Computed values

| formula | space group | system | method | remark | result |
|---|---|---|---|---|---|
| surface decomposition of CH3N(CH3)CH2CHNCH2* to CH3N(CH3)CH2CHNCH* + H* on the Al termination of NiAl(100) | - | - | RPBE//rev-vdW-DF2 | not checked against measurements | energy change of the surface reaction, each species adsorbed on its own -0.02 eV |
| shorted capacitor of wurtzite Al0.67Sc0.33N (0001) on Al(111) and under Ru(0001) | - | 8 cation planes thick, ordered alloy with zigzag chains of the rarer cation, fcc Al and hcp Ru strained to fit the film, abrupt single-domain model, polarized away from the top interface | PBEsol with a finer k-mesh on r2SCAN+rVV10 geometries | the same calculation in HSE06 missed its lab check | n-type Schottky barrier with polarisation pointing away from the interface 1.06 eV; Φn (P pointing toward the interface) 0.77 eV; hole barrier height for polarization directed away from the interface 1.65 eV; Schottky barrier for holes ΦBp (P toward the contact) 1.95 eV |
| m-HfO2 | - | Ti replacing Hf neighboring Y replacing Hf, charge 0, spin 1/2, about C1 symmetry, nucleus: Ti with 6 O at 1.84 to 2.15 Å, part of the defect, 2.79 Å from the atom with the most spin | hybrid DFT (HSE06) | transition-metal guests' couplings missed their lab check; a lower, rearranged state exists | ⁴⁷Ti Fermi contact term a_iso 1.52 MHz; A_dip(⁴⁷Ti) (A∥ = A_iso + 2A_dip) 0.08 MHz |
| rutile SnO2 | P42/mnm | Mn interstitial defect, minimum-energy geometry along the jump path | DFT (r2SCAN) | not checked against measurements | relaxation volume for q = +2, EF at the VBM 12.5 Å^3; Ω_rel for q = +2 with EF at the conduction-band minimum 29.6 Å^3 |
| SiO2(101) (α-cristobalite, single SiOH: 4.9 nm⁻²) | - | C atom (in C4H10GaO3; bonded to 2 H, O and C) of the adsorbed product of the step O-GaEt2* + O3 → O-GaEt(OOOEt)* (earlier: GaEt3 binds at O-H and loses Et as C2H6), θ = 0.61 nm⁻² | PBEsol ΔSCF on r2SCAN+rVV10 geometries | its lab check passed, but had no case like this; the product may have lower forms | binding energy Eb of the carbon 1s level with respect to the vacuum level of the surface without adsorbates (calibrated to one measured line) 291.32 eV |
| thermal ALD of CuAl2 on Al/Cu-terminated θ-CuAl2(101) from Cu(dmap)2, then Al(CH3)2Cl, then H2 | - | doses: 10 Pa for 2 s then 100 Pa for 10 s then 100 Pa for 10 s, with 5 s purges, dmap: 1-dimethylamino-2-propoxide | a mean-field microkinetic model on optB88-vdW//rev-vdW-DF2 (worse than guessing on published processes) | this model missed its lab check; the precursor already loosens a ligand as it lands; the model has no sink for the precursor's carbon, so any that stays limits growth; saturation is unsure, as dense layers rebuild the surface; self-limited growth, off the film's composition, with solid Al2O3 favoured; not yet steady | net per-cycle Al growth at 300 °C 0.0052 atoms/nm²; net per-cycle Cu growth at 300 °C 0.20 atoms/nm² |
| GaAs(110), with one OH on each top Ga and one H on each top As | - | band of the Ga-O stretch of OH bonded to Ga (4 modes per cell) at the reacting site after the step O-H* + MoO2Cl2 → O-MoO2Cl* + HCl, 1.4 nm² cell | r2SCAN+rVV10 | the product may have lower forms | avg. bond length (stretching bonds) 1.817 Å; Cartesian interatomic force constant along the bond 17.5 eV/Å² |
| Sn on Zr's site in amorphous Ru50Zr50 | - | mean over sites | PBEsol on r2SCAN geometries | the same calculation in r2SCAN missed its lab check; a learned potential made the glass; only 1 site gave a value; sites were chosen for an easy hop of the host's atom | activation energy of the vacancy hop relative to that of Zr itself (difference in barriers minus vacancy binding) -0.18 eV |
| B(ads) on Ru(0001) predosed with B to 23.9 atoms per nm² | - | lateral cell area: 1.59 nm² | rev-vdW-DF2 | this method missed its lab check on clean surfaces; the search may have missed a lower arrangement of the layer | ΔE_form (ref. BH3(g) and H2(g)) -1.42 eV |
| β-Si3N4 | - | Mg replacing Si neighboring a Si-on-N antisite defect, charge -2, spin 1/2, on the N site with 3 Si at a mean 1.74 Å, about Cs symmetry, nucleus: Si with 2 Si at 2.21 Å and 1 Mg at 2.46 Å, part of the defect and with the most spin | PBEsol on HSE06 geometries | the isotropic part lacks core polarization | isotropic hyperfine constant a(²⁹Si) -59.1 MHz; axial component b of the ²⁹Si hyperfine tensor (A∥ = a + 2b) -65.3 MHz |
| dissociation of adsorbed AlH(CH3)2 into adsorbed AlH(CH3) and CH3 on Al-terminated RuAl(100) with 22.3 preadsorbed Ru atoms per nm² | - | lateral cell area: 1.07 nm² | RPBE//rev-vdW-DF2 | the layer has a lower arrangement that the search missed; the program warned about an electronic state; the layer is metastable; further bonds break past the saddle | transition-state energy relative to the gas-phase reactant -2.86 eV; ΔEa,app (covered − clean), with gas-phase reference states -2.26 eV |
| aqueous oxidation of the Si-P bond of Si(OH)3-PH2 (a cluster model of phosphorus-doped silicon) by peracetic acid | - | 3 additional explicit water molecules, 1 M etchant, stepwise oxidation | ωB97M-V/SMD//B3LYP-D4 | this method missed its lab check | G(reactant complex) − G(separated reactants) at 25 °C 19.9 kJ/mol; Gibbs energy of the first transition state relative to the separated reactants (P-O forms, O-O breaks and H transfer, 25 °C) 88.3 kJ/mol; Gibbs energy of the first intermediate relative to the separated reactants (with the bond whole after the oxidant has split, 25 °C) -307.7 kJ/mol; ΔG of TS2 vs. separated reactants (Si–O formation, 25 °C) -285.5 kJ/mol; Gibbs energy of the second intermediate relative to the separated reactants (adduct after the oxidant has split, 25 °C) -296.0 kJ/mol; Gibbs free energy of the product complex relative to the separated reactants at 25 °C -409.5 kJ/mol |
| gaseous MgCp(NHtBu) | - | name: (tert-butylamido)(cyclopentadienyl)magnesium | ωB97X-D3(BJ) | - | charge on the Mg atom from Hirshfeld population analysis (HPA) 0.54 e; Hirshfeld charge on the Cp ligand -0.22 e; Hirshfeld charge on the tert-butylamido ligand -0.32 e |
| HfZrO4 | Pc | Al replacing Zr neighboring W replacing Hf, polar orthorhombic phase, Hf and Zr in alternate (001) planes, charge -3, spin 1, about C1 symmetry, nucleus: Zr with 7 O at 2.06 to 2.45 Å and 1 W at 2.77 Å, 2.77 Å from the atom with the most spin | DD-PBE0 on HSE06 geometries | hardly checked against measurements for such a metal; the isotropic part lacks core polarization | anisotropic component (A∥ − A_iso)/2 of the ⁹¹Zr hyperfine tensor 1.62 MHz |
| baddeleyite (ZrO2) | - | La replacing Zr neighboring a missing O atom, charge +1, on the O site with 3 Zr at 2.05 to 2.16 Å, atom: O with 4 Zr at 2.12 to 2.41 Å, 2.2 Å from the defect | PBEsol ΔSCF on r2SCAN geometries | such values missed their lab check | O 1s core-level shift relative to the same site in the perfect crystal 0.59 eV; O 1s XPS chemical shift vs. the mean of all oxygen sites in the defect-free crystal 0.82 eV |
| β-Ga2O3, clean (010) surface | - | ordered monolayer of the phosphonic acid C12H27O3P (R-PO(OH)2 → RPO3H* + H*, R = dodecyl, H* on a surface anion), 1-molecule cell, 1.46 molecules/nm² | rev-vdW-DF2 | protons moved, so the layer isn't quite the equation's product | number of gauche defects in the chains 1 per cell; average number of molecule–surface bonds 2 per molecule; average O–Ga bond length (molecule–surface) 1.84 Å |